Simulation summary

With PET-MAD-S 1.6+D3(BJ) (machine-learned potential), we obtain for a neutral Se vacancy (site 2 of 3) in Bi2Se3 (space group Pnma) (40-atom cell, Bi-rich) a formation energy of 1.02 eV.
With DFT-PBE, we obtain for a neutral vacancy on the In sublattice (V_In) in AlInO₃ (space group R3c) (40-atom cell, from the pure elements) a formation energy of 7.62 eV.
With WC, we obtain for a neutral vacancy on the Bi sublattice (V_Bi) (next to 3 Sn and 1 Zn) in Bi₂SnZn (space group R3m) (28-atom cell, from the pure elements) (remark: doubtful: it includes the strain energy of another functional's geometry) a formation energy of 1.80 eV.
Calculations on a neutral vacancy on the Hf sublattice (V_Hf) (next to 6 N) in CHf₂N₃Ti₂ (space group R3m) (32-atom cell, from the pure elements) with DFT (LDA) (remark: doubtful: it includes the strain energy of another functional's geometry) yield a formation energy of 4.16 eV.
With DFT-PBEsol, we obtain for a neutral vacancy on the As sublattice (V_As) (site 4 of 5) in Al₂As₅In₄Sb (space group Cm) (36-atom cell, from the pure elements) (remark: doubtful) a formation energy of 2.44 eV.
With DFT (LDA), we obtain for a neutral vacancy on the C sublattice (V_C) in CNTi₂ (space group R3̄m) (28-atom cell, from the pure elements) (remark: doubtful: it includes the strain energy of another functional's geometry) a formation energy of 0.85 eV.
Calculations on a neutral vacancy on the Zn sublattice (V_Zn) in stannite-type CuInSe₄Zn₂ (32-atom cell, from the pure elements) with DFT-PBEsol yield a formation energy of 2.22 eV.
Calculations on a neutral vacancy on the S sublattice (V_S) (site 3 of 3) in ordered ZnS₀.₅Se₀.₅ (space group P3m1) (36-atom cell, from the pure elements) with PET-OMat-S (machine-learned potential) yield a formation energy of 3.55 eV.
With SevenNet-0 (machine-learned potential), we obtain for a neutral vacancy on the B sublattice (V_B) (site 12 of 12) in AsB₆Ga (space group C2) (32-atom cell, from the pure elements) a formation energy of 2.14 eV.
With rSCAN, we obtain for a neutral vacancy on the N sublattice (V_N) (site 1 of 2) in boron nitride (BN) (space group P6̄m2) (48-atom cell, B-rich) (remark: doubtful: it includes the strain energy of another functional's geometry) a formation energy of 5.51 eV.
With DFT-PBE, we obtain for a neutral H vacancy in fluorite-type NbH2 (space group Fm-3m) (48-atom cell, Nb-rich) a formation energy of -0.06 eV.
With PET-OMat-S (machine-learned potential), we obtain for a neutral B interstitial defect (Bᵢ) in B1 zirconium(III) nitride (32-atom cell, N-rich) a formation energy of 3.94 eV.